Computed values

- Ca<sub>2</sub>OsO<sub>6</sub> (P-3): HSE06 mean atomic volume 11.9 Å³/atom
- BaSr<sub>2</sub>NiO<sub>4</sub> (C2/c): optB88-vdW net magnetic moment μ 0.25 μB/atom
- In2AgSn2 (P-3m1): HSE06 electronic density of states near the Fermi level (within about 0.2 eV) 0.304 states/eV per atom
- YbHgSn (P6<sub>3</sub>mc), biaxially strained by +1% in the (0001) plane: optB86b-vdW (remark: doubtful) electronic density of states near the Fermi level (within about 0.2 eV) 0.190 states/eV per atom